DFT results

MACE-MPA-0 (machine-learned potential) gives Ni6FeGe [P4/mmm] (+1.6% axial strain along [001] at fixed cross-section) an energy relative to the unstrained structure of 2.239 meV per atom and a uniaxial stress (tension positive) of 3.891 GPa.

PET-MAD-S 1.6 (machine-learned potential) gives In6AgCuNi4 [P2/m] (+2.4% uniaxial deformation along [100]) an energy relative to the unstrained structure of 3.570 meV per atom and a uniaxial stress (tension positive) of 2.543 GPa.

EAM (force field) predicts that Al5AgTi4 [P4/mmm] (+1.6% uniaxial deformation along [001]) has an energy relative to the unstrained structure of 0.516 meV per atom and a uniaxial stress (tension positive) of 0.568 GPa.

HSE06 predicts that SnTe2 [Pa-3] ((111)-plane biaxial strain: -3%) has an energy relative to the unstrained structure of 3.829 meV per atom and an avg. in-plane stress (+ = tension) of -0.545 GPa.

MACE-MPA-0 (machine-learned potential) predicts that ZrCaLi2As4 [P4mm] ((110)-plane biaxial strain: -0.75%) has an energy relative to the unstrained structure of 0.850 meV per atom and an avg. in-plane stress (+ = tension) of -0.964 GPa.

r2SCAN gives wurtzite InSb (+3.38% shear, axes [11-20] and [0001]) an energy relative to the unstrained structure of 2.135 meV per atom and a shearing stress of 0.587 GPa.

PET-OMat-S (machine-learned potential) predicts that Sn3AuPd12 [P4/mmm] (+1% uniaxial deformation along [001]) has an energy relative to the unstrained structure of 0.413 meV per atom and a uniaxial stress (tension positive) of 0.816 GPa.

PET-OMat-S (machine-learned potential) predicts that Hf2Ni4ZnGa [P-3m1] (+1.6% uniaxial strain along [1-100], other dimensions held) has an energy relative to the unstrained structure of 2.719 meV per atom and a uniaxial stress (tension positive) of 3.708 GPa.